B3LYP-D4/C-PCM run on transition state in the aqueous cleavage of the Ge-Ge bond of GeH(GeH3)(OH)-GeH3 (a cluster model of germanium) by HF2⁻ with NH4⁺, 3 further explicit waters, etchant at 1 mol/L, its parts already together, direct path with no adduct; at this point: Ge-F forms, Ge-Ge breaks and H transfer finished: length of the Ge–Ge bond to the leaving group = 2.918 angstrom, magnitude of the imaginary wavenumber = 78 1/cm, length of the forming Ge–F bond = 1.951 angstrom, attack angle relative to the bond to the leaving group = 170 deg
B3LYP-D4/C-PCM run on first transition state in the aqueous cleavage of the Ge-Ge bond of Ge(OGeH3)2(GeH3)-GeH3 (a cluster model of germanium under its native oxide) by OH⁻, 3 further explicit waters, etchant at 1 mol/L, associative path; at this point: Ge-O forms finished: length of the Ge–Ge bond to the leaving group = 2.450 angstrom, magnitude of the imaginary wavenumber = 82 1/cm, length of the forming Ge–O bond = 3.298 angstrom, attack angle relative to the bond to the leaving group = 73 deg